First-principles data

DFT-r2SCAN predicts that Mn2MoF7 [C2, no. 5] has a largest atomic magnetic moment of 4.21 μ_B, a magnetization of 0.00 T and an energy by which FM order is favored over the best competing order of -31 meV per magnetic atom.